Simulation summary

A V_B center in tetragonal B₂CS (space group I4̄2d) was studied in r2SCAN with HSE06 band edges, where its unpaired electron count at charge +1 equals 0.00, its unpaired electron count at charge 0 equals 1 and its unpaired electron count at charge -1 equals 2.
Within r2SCAN+rVV10 with HSE06 band edges, F on Te's site in Ba2Ge2Te5 (space group Pna21) (site 4a at 0.08 0.7 0.55) is found to have a (+/-) CTL above the VBM of 0.76 eV and a (+/-) CTL below the CBM of 0.59 eV.
Within HSE, a V_P center in orthorhombic ZnCaBaP₂ (space group Cmc2₁) (Wyck. 4a, frac. coords. 0 0.45 0.51) (remark: further charges may be stable) is found to have a (2+/+) CTL above the VBM of 0.50 eV, a (2+/+) CTL below the CBM of 0.69 eV, a (+/0) CTL above the VBM of 1.18 eV and a (+/0) CTL below the CBM of 0.02 eV.
Within r2SCAN with HSE06 band edges, a Pt_Si center in diamond cubic Si (space group Fd3̄m) is found to have a ZPL position for electron capture by a center of charge +1 of 0.79 eV, a reorganization energy for electron capture by the q = +1 defect of 0.17 eV, a mean phonon energy ħω for electron capture at q = +1 of 34 meV, a Huang–Rhys factor S (lower bound, electron capture, q = +1) of 5.0, a classical NMP barrier (e⁻ capture, initial charge state +1) of 0.58 eV and a PL band maximum ħω_max for radiative capture of a CBM electron in charge state +1 of 0.62 eV.